| compound | symmetry | functional | remark | ΔE (vs. I41/a phase) [meV atom⁻¹] |
|---|---|---|---|---|
| NbO2 | Fm-3m | DFT (LDA) | doubtful: it includes the strain energy of another functional's geometry | 145.3 |